orthorhombic BaGa4O7 in Pmn2_1; LDA; calculated widest gap near the Fermi level: 2.763 eV; calculated gap between filled and empty levels: 2.763 eV